V3Ga2, thin (100)-oriented layer, thickness ≈ 10 Å / HSE / electron work function: 4.37 eV
MgScRhZn (F-43m), (110) surface, 11.3 Å film / HSE / electron work function: 3.88 eV
Rh3Sn4 (R-3m), (11-20) slab, film 10.2 angstroms in thickness / r²SCAN / electron work function: 4.46 eV
MgTa4Rh5 (P4/mmm), (101) slab, film 11.4 angstroms in thickness / r2SCAN+SOC / electron work function: 4.10 eV
YNi4ZnSn2 (R-3m), (11-20) slab, film 10.5 angstroms in thickness / DFT-LDA / electron work function: 4.33 eV
MnFe3Ni2 (P4mm), (110) surface, 8.0 Å film / HSE12s / electron work function: 4.37 eV
RhCu (I4_1/amd), (101) slab, film 9.9 angstroms in thickness / r²SCAN / electron work function: 4.85 eV
CaCuBi, thin (110)-oriented layer, thickness ≈ 9 Å / MS0 / electron work function: 3.18 eV
NiCu2 (P-3m1), (0001) slab, film 6.1 angstroms in thickness / r2SCAN+rVV10 / electron work function: 5.02 eV
Ru2CoAl2 (I4/mmm), (101) slab, film 9.0 angstroms in thickness / HSE / electron work function: 3.87 eV
TiNbGe (P4/nmm), (100) surface, 10.8 Å film / r²SCAN / electron work function: 3.95 eV
RhCo4Al5 (P4/mmm), (101) slab, film 11.2 angstroms in thickness / GGA-PBEsol / electron work function: 4.15 eV